Co(0001) surface step *Co(acac)2 + *H → *Co(acac) + *Hacac, Hacac: acetylacetone (enol), acac: acetylacetonate by RPBE//rev-vdW-DF2 (remark: only an estimate, as no saddle converged) => activation barrier with respect to the separately adsorbed reactants 1.37 eV
reaction Ru(dmpd)2* + O* → Ru(CH3C(CH2)CHC(CH2)CH2)(dmpd)* + OH* on Ru(10-15), dmpd: 2,4-dimethylpentadienyl by r2SCAN+rVV10//rev-vdW-DF2 (remark: the same calculation in rev-vdW-DF2 missed its lab check; a much lower path may exist) => activation barrier with respect to the separately adsorbed reactants 2.24 eV
Langmuir–Hinshelwood reaction of Ta(CH3)(NH2)Cl2* with H* yielding Ta(NH2)Cl2* and CH4* on N-terminated epsilon-TaN(10-11) by rev-vdW-DF2 (remark: this method missed its lab check; a lower path, on which other bonds change too, may exist; a much lower path may exist) => activation barrier with respect to the separately adsorbed reactants 1.78 eV
the reaction MoOCl4* + Si* → MoOCl3* + SiCl* on Si-terminated hexagonal MoSi2(10-11) by r2SCAN+rVV10//rev-vdW-DF2 (remark: the same calculation in rev-vdW-DF2 missed its lab check) => activation barrier with respect to the separately adsorbed reactants 1.05 eV